DFT results

According to transition-state theory on HSE06-D3(BJ)//r2SCAN+rVV10, the reaction O-H* + Hf(MeCp)2Me(OMe) → O-Hf(MeCp)2Me* + MeOH (Hf(MeCp)2Me(OMe) = methoxo(methyl)bis(methylcyclopentadienyl)hafnium) on α-cristobalite SiO2(101) with 4.9 single silanols per nm² (1.63 nm² cell, gas at 10 Pa) (remark: not checked against measurements) has an Arrhenius activation energy of the gaseous product's desorption step, 250 °C of 0.58 eV and a decadic logarithm of the rate constant for release of the gaseous product from the surface in s⁻¹ at 250 °C of 10.6. At the transition-state theory on ωB97M-V//r2SCAN+rVV10 level, the reaction N-H* + Hf(NEtMe)4 → N-Hf(NEtMe)3* + HNEtMe (Hf(NEtMe)4 = tetrakis(ethylmethylamido)hafnium) on Si3N4 (amorphous, 4.3 F and 4.3 NH per nm² of surface) (cell footprint 1.16 nm², gas pressure set to 10 Pa) (remark: not checked against measurements; its edge-sharing tetrahedra may be unusually reactive; one patch of a glass that a learned potential made; the slab has a lower form; with estimated vibrations) shows an Arrhenius activation energy of the gaseous product's desorption step, 250 °C of 0.63 eV and a decadic logarithm of the rate constant for release of the gaseous product from the surface in s⁻¹ at 250 °C of 7.4. At the transition-state theory on ωB97M-V//r2SCAN+rVV10 level, the reaction Mo(CO)6 → Mo(CO)5* + CO on (-111) facet of monoclinic HfO2 bearing 2.3 terminal and 6.9 bridging chlorine atoms per square nanometer (cell footprint 1.31 nm², gas pressure set to 10 Pa) (remark: not checked against measurements; includes the strain of a crowded layer) shows an Arrhenius activation energy of the gaseous product's desorption step, 250 °C of 0.09 eV and a decadic logarithm of the rate constant for release of the gaseous product from the surface in s⁻¹ at 250 °C of 12.8. According to transition-state theory on rev-vdW-DF2//r2SCAN+rVV10, the reaction C4H7O* → C4H6O + H* at a full inhibitor layer of butanal (bound by butanal → C4H7O* + ½ H2; 5.4 per nm²) on Pt (111), bare (1.67 nm² periodic slab model) (remark: r2SCAN+rVV10 missed its lab check on layers' densities and losses; other bonds change too; the reference surface relaxed to a lower form) has an Arrhenius activation energy of the gaseous product's desorption step, 250 °C of 1.44 eV and a decadic logarithm of the rate constant for release of the gaseous product from the surface in s⁻¹ at 250 °C of 5.8. According to transition-state theory on optB88-vdW//r2SCAN+rVV10, the reaction O-H* + Mo(NtBu)2(NMe2)2 → O-Mo(NtBu)2(NMe2)* + HNMe2 (Mo(NtBu)2(NMe2)2 = bis(tert-butylimido)bis(dimethylamido)molybdenum) on wurtzite-type CoO(0001) surface with a bridging OH coverage of 5.7 nm⁻² (model of the native oxide of Co) (cell footprint 1.40 nm², gas pressure set to 10 Pa) (remark: not checked against measurements; this method nearly closes the oxide's gap) has an Arrhenius activation energy of the gaseous product's desorption step, 250 °C of 0.79 eV and a decadic logarithm of the rate constant for release of the gaseous product from the surface in s⁻¹ at 250 °C of 10.8. At the transition-state theory on optB88-vdW//r2SCAN+rVV10 level, the reaction Ru(dmbd)(CO)3 → Ru(dmbd)(CO)2* + CO (Ru(dmbd)(CO)3 = tricarbonyl(2,3-dimethylbutadiene)ruthenium) on (111) face of TiN with a complete NH adlayer in the bulk-continuation nitrogen sites (cell footprint 0.93 nm², gas pressure set to 10 Pa) (remark: not checked against measurements; a product has no bond to the surface, and might desorb) shows an Arrhenius activation energy of the gaseous product's desorption step, 250 °C of 0.19 eV and a decadic logarithm of the rate constant for release of the gaseous product from the surface in s⁻¹ at 250 °C of 12.0. At the transition-state theory on r2SCAN+rVV10 level, the reaction Mo(NMe2)3* + H2 → MoH(NMe2)2* + HNMe2 on Si(100)-(2×1), with one H on each dimer atom, carrying the product of Si-H* + Mo(NMe2)4 → Si-Mo(NMe2)3* + HNMe2 (cell footprint 1.18 nm², gas pressure set to 10 Pa) (remark: not checked against measurements; the precursor's own reaction is doubtful) shows an Arrhenius activation energy of the gaseous product's desorption step, 250 °C of 0.49 eV, a log10 of the attempt frequency for desorption of the volatile product in s⁻¹ at 250 °C of 17.2 and a decadic logarithm of the rate constant for release of the gaseous product from the surface in s⁻¹ at 250 °C of 12.5. At the transition-state theory on rev-vdW-DF2//r2SCAN+rVV10 level, the reaction [C6H6N]H* + Ru(EtCp)2 → [C6H6N]Ru(EtCp)* + EtCpH (Ru(EtCp)2 = bis(ethylcyclopentadienyl)ruthenium) at a full inhibitor layer of aniline (bound by aniline → aniline*; 0.9 per nm²) on a-Al2O3 surface covered with fluorine at 7.2 atoms/nm² (cell footprint 1.11 nm², gas pressure set to 10 Pa) (remark: not checked against measurements; one patch of a glass that a learned potential made; the separated products may be too high; the slab has a lower form; with estimated vibrations) shows an Arrhenius activation energy of the gaseous product's desorption step, 250 °C of 0.99 eV and a decadic logarithm of the rate constant for release of the gaseous product from the surface in s⁻¹ at 250 °C of 8.6. At the transition-state theory on rev-vdW-DF2//r2SCAN+rVV10 level, the reaction Ru(EtCp)* + H2 → RuH* + EtCpH on amorphous Ta2O5 surface with an OH density of 4.7 nm⁻² and chemisorbed O-Ru(EtCp)* formed when Ru(EtCp)(NC4H4) reacts at O-H* and releases pyrrole (cell footprint 1.27 nm², gas pressure set to 10 Pa) (remark: not checked against measurements; one patch of a glass that a learned potential made; the slab has a lower form) shows an Arrhenius activation energy of the gaseous product's desorption step, 250 °C of 1.92 eV and a decadic logarithm of the rate constant for release of the gaseous product from the surface in s⁻¹ at 250 °C of 0.3. At the transition-state theory on optB88-vdW//r2SCAN+rVV10 level, the reaction [C3H7O]* + Hf(NMe2)4 → NMe2* + [C3H7O]Hf(NMe2)3 (Hf(NMe2)4 = tetrakis(dimethylamido)hafnium) at a full inhibitor layer of isopropanol (bound by iPrOH → C3H7O* + ½ H2; 3.4 per nm²), less one molecule per cell, on Cu (111), bare (cell footprint 1.48 nm², gas pressure set to 10 Pa) (remark: not checked against measurements; with estimated vibrations) shows an Arrhenius activation energy of the gaseous product's desorption step, 250 °C of 1.20 eV and a decadic logarithm of the rate constant for release of the gaseous product from the surface in s⁻¹ at 250 °C of 9.9.